Calculated properties

compound; theory; remark; log10(k∞,max/s⁻¹) at 200 °C; log10(k∞,max/s⁻¹) at 300 °C; log10(k∞,max/s⁻¹) at 400 °C
gas-phase reaction InCl2(OH) → InCl2 + OH; a collision-limit estimate on CCSD(T)//PBE0-D3(BJ); not checked against measurements; -20.3; -13.7; -9.1